Simulation summary

| crystal | space group | theory | net moment [μB per atom] |
|---|---|---|---|
| PbSeO3 | P21/m | DFT-HSE06 | 0.00 |
| Ca2GaGeN | P21/m | DFT-r2SCAN | 0.00 |